First-principles data

DFT (PBEsol) gives cubic CuAl in #221 (+2.4% (001) biaxial strain) a min. optical phonon freq. at Γ (imag. as negative) of 247.3 cm^-1.

r2SCAN meta-GGA gives tetragonal ordered GaAs0.6Sb0.4 in #119 a min. optical phonon freq. at Γ (imag. as negative) of 50.44 cm^-1, a mean phonon thermal conductivity κ_ph at a temperature of 300 K of 20.38 W m⁻¹ K⁻¹, a κ_L (⊥ c, 300 K) of 23.25 W m⁻¹ K⁻¹ and an orientation-averaged phonon thermal conductivity at room temperature for isotopically pure material of 20.79 W m⁻¹ K⁻¹.

PET-OMat-S (machine-learned potential) predicts that rhombohedral ordered In0.5Al0.5P0.75Sb0.25 in #160 (+1% (11-20) biaxial strain) has a min. optical phonon freq. at Γ (imag. as negative) of 41.31 cm^-1.

DFT (PBEsol) predicts that tetragonal CaZnGa6 in #123 has a min. optical phonon freq. at Γ (imag. as negative) of -49.69 cm^-1.